Computed values

C2MgSc2 (P-3m1) | revTPSS (remark: doubtful: it includes the strain energy of another functional's geometry) | formation energy per atom -0.26 eV atom⁻¹
Pb3SSe3Sn (R3m) | PET-OMat-S (machine-learned potential) | formation energy per atom -0.53 eV atom⁻¹
Ba2Bi2O2S3 (C2/m) | DFT-PBEsol | formation energy per atom -1.59 eV atom⁻¹
Pd5SnY (P4/mmm) | LDA+SOC (remark: doubtful: it includes the strain energy of another functional's geometry) | formation energy per atom -0.69 eV atom⁻¹